Calculated properties

yttrium palladium telluride (Y3PdTe2) in C2/m was studied in r2SCAN+rVV10 (remark: metallic, and in good metals electrons carry most of the heat), where its B/G equals 2.21, its longitudinal sound velocity equals 3.99 km s⁻¹, its transverse acoustic velocity equals 2.12 km s⁻¹, its mean sound speed equals 2.37 km s⁻¹, its Θ_D equals 233 K and its minimal lattice thermal conductivity (k_min) equals 0.50 W m⁻¹ K⁻¹.
yttrium(III) selenide in Fddd was studied in r2SCAN+rVV10, where its B/G equals 1.58, its longitudinal sound velocity equals 4.20 km s⁻¹, its transverse acoustic velocity equals 2.46 km s⁻¹, its mean sound speed equals 2.73 km s⁻¹, its Θ_D equals 266 K and its minimal lattice thermal conductivity (k_min) equals 0.54 W m⁻¹ K⁻¹.
Within DFT-r2SCAN, Y4PdAg3 in P4/mmm (remark: metallic, and in good metals electrons carry most of the heat) is found to have a B/G of 2.65, a longitudinal sound velocity of 4.07 km s⁻¹, a transverse acoustic velocity of 2.04 km s⁻¹, a mean sound speed of 2.29 km s⁻¹, a Θ_D of 239 K and a minimal lattice thermal conductivity (k_min) of 0.56 W m⁻¹ K⁻¹.
TiTaMoAl in P4mm was studied in DFT-r2SCAN (remark: metallic, and in good metals electrons carry most of the heat), where its B/G equals 2.10, its longitudinal sound velocity equals 5.55 km s⁻¹, its transverse acoustic velocity equals 2.99 km s⁻¹, its mean sound speed equals 3.34 km s⁻¹, its Θ_D equals 392 K and its minimal lattice thermal conductivity (k_min) equals 1.0 W m⁻¹ K⁻¹.